monoclinic CaLaAlGeN4 in No. 4 by PBEsol, at the ground state's structure → Ce(III) 5d level depth below E_C (est.) 0.53 eV
orthorhombic BaBeO2 in No. 64 by r²SCAN+rVV10 → net magnetization 0.00 μB/atom
normal spinel MgGa2O4 by r2SCAN → cell volume per atom 10.4 Å³ per atom
Ta2B2Bi in Pmmn by r2SCAN → shear modulus G 42 GPa, tensile modulus 106 GPa
hexagonal CsTa16C8P4S8 in No. 187 by r2SCAN → compression modulus 65 GPa
orthorhombic Ru2PtGa3(131) in No. 65, sites: 2 by RPA, on RPBE's structures → ΔE_ads of CO at the RPA level -1.88 eV
rhombohedral Sc2TaS6(11-29) in No. 148 by r²SCAN+D4 → surface energy γ 0.27 J/m²
CsNb30C15O6 in C2/m by r2SCAN → elongation of the equilibrium morphology 1.02, Wulff shape flatness 9.5, Wulff area ratio A_{hkl}/A_total for the dominant form 84 %, area-weighted mean surface energy from the Wulff construction 0.57 J/m², equilibrium crystal shape (ECS) sphericity Ψ 0.44
orthorhombic Sr2Pt2Al in No. 43 by r2SCAN → cell volume per atom 24.1 Å³ per atom
rhombohedral InTiTe2 in No. 166 by r²SCAN+rVV10 (remark: with most of the surface rearranged) → area-weighted mean surface energy from the Wulff construction 0.41 J/m², Wulff area ratio A_{hkl}/A_total for the dominant form 34 %, elongation of the equilibrium morphology 1, equilibrium crystal shape (ECS) sphericity Ψ 0.96, ΔE_f (5 nm particle) -0.485 eV atom⁻¹
Ni3IrO8 in P2/m by r2SCAN → theoretical band gap 0.00 eV
trigonal CsSc3Zr4N8 in No. 156 by r²SCAN+rVV10 → E_compound − E_competing phases 26 meV atom⁻¹, total DOS at the Fermi energy 0.08 per eV per atom